Calculated properties

We ran B3LYP-D4/C-PCM with no outer waters on the [Cu(CH₃O₃S)(H₂O)₃] species in an aqueous medium (roughly tetrahedral, singlet, ligand bound by 1 sulfuryl O; ligand, in any protonation state: methanesulfonate) and found that its maximum harmonic vibrational wavenumber is 3825 cm^-1.

We ran B3LYP-D4/C-PCM with no outer waters on [Te(HPO₄)(OH)₅]⁻(aq) (octahedral, singlet, ligand bound by 1 phosphoryl O, protonated at phosphoryl O; ligand, in any protonation state: phosphate) and found that its maximum harmonic vibrational wavenumber is 3727 cm^-1.

When Ga(C₃H₇NO₂)(OH)(H₂O)₄²⁺ (aq) (octahedral, singlet, ligand bound by 1 carboxyl O, protonated at amine N; ligand, in any protonation state: β-alaninate) is calculated with B3LYP-D4/C-PCM with no outer waters, the maximum harmonic vibrational wavenumber is 3807 cm^-1.

We ran B3LYP-D4/C-PCM with no outer waters on Ru(NH₂OH)₂(H₂O)₄²⁺ (aq) (octahedral, singlet, ligand bound by 2 amine N, protonated at O on N ×2; ligand, in any protonation state: hydroxylamine) and found that its maximum harmonic vibrational wavenumber is 3810 cm^-1.